Computed values

* MoC (P-6m2), dissolved Ga, rich limits set by the pure elements or spontaneous vacancies, ignoring other compounds: r2SCAN (remark: this method missed its lab check) equilibrium activation energy of diffusion by C vacancies, from its most stable site (Mo-rich) 4.01 eV, equilibrium activation energy of diffusion by C vacancies, from its most stable site (C-rich) 5.29 eV